DFT results

At the HISS level, Cr_Al in aluminium nitride (μ_tot(q = +1) = 2 μB, μ_tot(q = 0) = 3 μB) (remark: such barriers missed their lab check, and real ones can be far lower) shows an activation barrier for capture of an electron at charge +1, Marcus model of 2.35 eV, a classical h⁺ capture barrier (CCD curve crossing, q_initial = 0) of 0.88 eV and a Marcus hole-capture barrier, q = 0 of 0.65 eV.
At the optB88-vdW//rev-vdW-DF2 level, the reaction Mo(CH2CHCH2)Cp(CO)2* → Mo(CH2CHCH2)(CO)2* + (Cp)* on Mo(321) precovered with 10.8 H per nm² (simulation cell of 1.67 nm² in the surface plane) (remark: the same calculation in rev-vdW-DF2 missed its lab check on clean surfaces' barriers; the barrier may be too high, as the path starts above the reactants' lowest state) shows a transition-state energy referenced to the vapour-phase reactant of -2.04 eV.